With PBE0-D3(BJ)//ωB97X-D3(BJ), we obtain for the gas-phase ligand exchange Pt(CH3)2(cod) + Al(CH3)2Cl → Pt(CH3)(cod)Cl + Al(CH3)3 (cod: 1,5-cyclooctadiene) (remark: not checked against measurements) a Δ$_{r}$H(298 K) of 49.7 kJ mol⁻¹.

Calculations on the gas-phase proton-transfer reaction Ta(CH$_{3}$O)$_{2}$(CH$_{3}$)Cl$_{2}$ + CH$_{3}$OH → Ta(CH$_{3}$O)$_{3}$Cl$_{2}$ + CH$_{4}$ with ωB97M-V//ωB97X-D3(BJ) (remark: this method missed its lab check on transition metals' reaction enthalpies) yield a Δ$_{r}$H(298 K) of -153.5 kJ mol⁻¹, a Gibbs free energy of reaction at 100 °C and 1 bar of -141.0 kJ mol⁻¹, a Gibbs free energy of reaction at 200 °C and 1 bar of -137.0 kJ mol⁻¹, a Gibbs free energy of reaction at 300 °C and 1 bar of -132.9 kJ mol⁻¹ and a Gibbs free energy of reaction at 400 °C and 1 bar of -128.6 kJ mol⁻¹.

Calculations on the gas-phase protolysis Si(CH3)4 + HI → SiI(CH3)3 + CH4 with r2SCAN-D4//ωB97X-D3(BJ) yield a Δ$_{r}$H(298 K) of -100.0 kJ mol⁻¹.

Calculations on the gas-phase proton-transfer reaction NbF$_{5}$ + PH$_{3}$ → Nb(PH$_{2}$)F$_{4}$ + HF with PBE0-D3(BJ)//ωB97X-D3(BJ) (remark: the same calculation in ωB97M-V missed its lab check on transition metals' reaction enthalpies) yield a Δ$_{r}$H(298 K) of 108.2 kJ mol⁻¹.

With CCSD(T)//ωB97X-D3(BJ), we obtain for the gas-phase addition MoOCl4 + H2S → Mo(OH)(SH)Cl4 (remark: not checked against measurements) a Δ$_{r}$H(298 K) of 85.0 kJ mol⁻¹.

Calculations on the gas-phase proton-transfer reaction W(NH$_{2}$)$_{3}$Cl$_{3}$ + NH$_{3}$ → W(NH$_{2}$)$_{4}$Cl$_{2}$ + HCl with CCSD(T)//ωB97X-D3(BJ) (remark: the same calculation in ωB97M-V missed its lab check on transition metals' reaction enthalpies) yield a Δ$_{r}$H(298 K) of 50.4 kJ mol⁻¹.

With ωB97M-V//ωB97X-D3(BJ), we obtain for the O-atom transfer CuI(g) + N$_{2}$O(g) → CuOI(g) + N$_{2}$(g) (remark: this method missed its lab check on transition metals' reaction enthalpies) a Δ$_{r}$H(298 K) of -5.3 kJ mol⁻¹, a Gibbs free energy of reaction at 100 °C and 1 bar of -10.6 kJ mol⁻¹, a Gibbs free energy of reaction at 200 °C and 1 bar of -11.8 kJ mol⁻¹, a Gibbs free energy of reaction at 300 °C and 1 bar of -13.2 kJ mol⁻¹ and a Gibbs free energy of reaction at 400 °C and 1 bar of -14.5 kJ mol⁻¹.

Calculations on gas-phase ligand exchange between BBr$_{3}$ and AlI$_{3}$ to form BBr$_{2}$I and AlBrI$_{2}$ with CCSD(T)//ωB97X-D3(BJ) (remark: not checked against measurements) yield a Δ$_{r}$H(298 K) of 4.6 kJ mol⁻¹.

Calculations on the gas-phase proton-transfer reaction In(OH)F$_{2}$ + H$_{2}$O → In(OH)$_{2}$F + HF with ωB97M-V//ωB97X-D3(BJ) yield a Δ$_{r}$H(298 K) of 22.5 kJ mol⁻¹, a Gibbs free energy of reaction at 100 °C and 1 bar of 27.8 kJ mol⁻¹, a Gibbs free energy of reaction at 200 °C and 1 bar of 29.0 kJ mol⁻¹, a Gibbs free energy of reaction at 300 °C and 1 bar of 30.1 kJ mol⁻¹ and a Gibbs free energy of reaction at 400 °C and 1 bar of 31.1 kJ mol⁻¹.

Calculations on the gas-phase oxidative addition Rh(EtCp)(CO) + HBr → RhH(EtCp)Br(CO) with r2SCAN-D4//ωB97X-D3(BJ) (remark: the same calculation in ωB97M-V missed its lab check on transition metals' reaction enthalpies) yield a Δ$_{r}$H(298 K) of -208.1 kJ mol⁻¹.

With r2SCAN-D4//ωB97X-D3(BJ), we obtain for the W(CH$_{2}$)(CH$_{3}$)$_{5}$ + HCl abstraction channel of the gas-phase Cl + W(CH$_{3}$)$_{6}$ reaction (remark: the same calculation in ωB97M-V missed its lab check on transition metals' reaction enthalpies; a species has a lower, rearranged form) a Δ$_{r}$H(298 K) of -42.1 kJ mol⁻¹.

Calculations on gas-phase Ni(dmap)2 + CH$_{3}$ ⟶ Ni(CH$_{3}$N(CH$_{3}$)CH$_{2}$CH(CH$_{2}$)O)(dmap) + CH$_{4}$ (dmap: 1-dimethylamino-2-propoxide) with ωB97M-V//ωB97X-D3(BJ) (remark: this method missed its lab check on transition metals' reaction enthalpies) yield a Δ$_{r}$H(298 K) of -10.7 kJ mol⁻¹, a Gibbs free energy of reaction at 100 °C and 1 bar of -14.2 kJ mol⁻¹, a Gibbs free energy of reaction at 200 °C and 1 bar of -15.0 kJ mol⁻¹, a Gibbs free energy of reaction at 300 °C and 1 bar of -15.8 kJ mol⁻¹ and a Gibbs free energy of reaction at 400 °C and 1 bar of -16.6 kJ mol⁻¹.